Compound	Symmetry	experiment	Method	Electron effective mass m* [m_e]
TiO₂ (titanium oxide)	I4₁/amd	TiO2 (anatase, I41/amd): electron mass = 1 m_e (single crystal)	PBEsol	0.92